DFT results

When sodium at the mercury position in AgCuGeHgTe4 (I-4, No. 82) (site fraction 1/5) is calculated with r2SCAN+D3(BJ)-ATM+SOC (remark: doubtful: it includes the strain energy of another functional's geometry), the substitution energy E_sub is -1.04 eV.
When lutetium at the scandium position in Al8NiSc2 (P4/mmm, No. 123) (site fraction 1/8) is calculated with GGA-PBEsol, the substitution energy E_sub is 0.19 eV.
We ran GGA-PBEsol on manganese at the scandium position in MoO12Sc6 (R-3, No. 148) (site fraction 1/18) and found that its substitution energy E_sub is 5.22 eV.
We ran r2SCAN+SOC on silver at the gold position (site 1 of 3) in Au4Ca3 (R-3, No. 148) (site fraction 1/16) (remark: doubtful: it includes the strain energy of another functional's geometry) and found that its substitution energy E_sub is 0.91 eV.
When tellurium at the arsenic position in AlAs2Ga7P6 (Cmm2, No. 35) (site fraction 1/4) is calculated with GGA-PBEsol, the substitution energy E_sub is 1.20 eV.
When copper at the tin position (6-fold site) in O4Sn3 (P2_1/c, No. 14) (site fraction 1/12) is calculated with LDA (remark: doubtful: it includes the strain energy of another functional's geometry), the substitution energy E_sub is 4.93 eV.
When manganese at the copper position (5-fold site) in As4Cu3MgSr2 (C222, No. 21) (site fraction 1/9) is calculated with GGA-PBEsol (remark: doubtful), the substitution energy E_sub is 0.45 eV.
When titanium at the zirconium position (next to 3 Ir and 4 P) in IrPZr2 (P-1, No. 2) (site fraction 1/16) is calculated with PET-OMat-S (machine-learned potential), the substitution energy E_sub is 0.56 eV.
When germanium at the phosphorus position (next to 1 B) in AlBInP3 (P3m1, No. 156) (site fraction 1/27) is calculated with r2SCAN+SOC, the substitution energy E_sub is 2.34 eV.
When zinc at the cadmium position (next to 3 S and 3 Se) in Cd4PbS3Se2 (C2/m, No. 12) (site fraction 1/12) is calculated with GGA-PBEsol, the substitution energy E_sub is 0.20 eV.
We ran GGA-PBEsol on Ge substituting for In in CsCl-type RhIn (Pm-3m) (1 in 16) and found that its substitution energy E_sub is 0.40 eV.
When H substituting for O (site 2 of 4) in Na4GeO4 (P-1) (1 in 16) is calculated with GGA-PBEsol, the substitution energy E_sub is 5.07 eV.
We ran GGA-PBEsol on Hf substituting for Ca in CaMgSb (I4/mmm) (1 in 18) (remark: doubtful) and found that its substitution energy E_sub is 1.75 eV.
When S substituting for Se (6-fold site) in As8Se3 (R-3m) (1 in 12) is calculated with r²SCAN (remark: doubtful: it includes the strain energy of another functional's geometry), the substitution energy E_sub is -0.03 eV.
We ran r²SCAN on zirconium at the titanium position in TeTi2 (I4/mmm, No. 139) (site fraction 1/18) and found that its substitution energy E_sub is 0.10 eV.
We ran HSE on La substituting for Ba in Ba2ScPd4Sb3 (C222) (1 in 6) and found that its substitution energy E_sub is -0.77 eV.
When antimony at the germanium position in AlC2GeMo4 (P-6m2, No. 187) (site fraction 1/4) is calculated with GGA-PBEsol, the substitution energy E_sub is 0.90 eV.
When Ga substituting for Fe (site 1 of 2) in Cs7Fe4F15 (P21/c) (1 in 8) is calculated with HSE (remark: doubtful: it includes the strain energy of another functional's geometry), the substitution energy E_sub is 2.58 eV.
When chlorine at the sulfur position in Nb2STe7W2 (P3m1, No. 156) (site fraction 1/4) is calculated with vdW-DF2 (remark: doubtful: it includes the strain energy of another functional's geometry), the substitution energy E_sub is 0.56 eV.
When silver at the gold position in AsAuC2Ti4 (P-6m2, No. 187) (site fraction 1/4) is calculated with r2SCAN+SOC, the substitution energy E_sub is 0.89 eV.
We ran PET-MAD-S 1.6 (machine-learned potential) on silicon at the arsenic position (site 3 of 5) in Al2As5B4P (Cm, No. 8) (site fraction 1/15) and found that its substitution energy E_sub is 0.74 eV.
We ran r²SCAN on Sn substituting for Pb in K2Pb2O3 (I213) (1 in 8) and found that its substitution energy E_sub is -0.61 eV.
We ran MACE-MPA-0 (machine-learned potential) on zinc at the germanium position in Cu2GeTe3 (Cm, No. 8) (site fraction 1/5) and found that its substitution energy E_sub is -0.57 eV.
When Bi substituting for W (site 1 of 2) in W4MoN5 (P-6m2) (1 in 16) is calculated with MACE-MPA-0 (machine-learned potential), the substitution energy E_sub is 3.47 eV.